DFT results

We ran HSE06 on Cu2SnS3 (space group Fdd2) and found that its theoretical minimum direct energy gap is 0.53 eV, its theoretical energy gap including spin-orbit interaction is 0.52 eV and its theoretical SOC-corrected minimum direct gap is 0.52 eV.

We ran r2SCAN on the Ni-Zn compound Ni7Zn3 (space group C2/m, no. 12) and found that its resistivity × MFP, worst axis is 13.9 ×10⁻¹⁶ Ω m² and its spin polarisation of the current is 55 %.

We ran r²SCAN shifted to the HSE06 gap on rubidium titanium molybdenum nitride (Rb2TiMoN4) (space group I-4, no. 82) and found that its theoretical optical absorption onset relative to E_g is 0.13 eV, its photon energy at which the direct absorption coefficient reaches 10 μm⁻¹ is 2.73 eV, its direct contribution to the absorption coefficient at 589 nm is 0.00 per μm and its η_max of an ideal 0.5 μm thick solar cell (direct transitions only) is 12.2 %.

We ran r2SCAN on NiAs-type MnSb (space group P63/mmc, no. 194) and found that its volume-normalized absorption cross section of a small nanosphere in water (400–700 nm) is 22 μm²/μm³ and its volume-normalized absorption cross section of a small nanosphere in water (700–1350 nm) is 5.9 μm²/μm³.

When lithium nickel fluoride (Li2NiF4) (space group Imma, no. 74) is calculated with HSE06, the theoretical energy band gap is 6.35 eV.

We ran HSE06 on barium uranium molybdenum oxide (Ba2UMoO6) (space group Fm-3m, no. 225) and found that its theoretical minimum direct energy gap is 2.43 eV.

We ran r2SCAN on skutterudite CoSb3 and found that its Co–Sb nearest-neighbor distance is 2.53 Å.

We ran r2SCAN on the Nb-Pd-Pt compound Nb2Pd8Pt (space group C2/m, no. 12) and found that its Im ε_inter at ħω = 3 eV is 24 and its Im ε_inter at ħω = 5 eV is 6.4.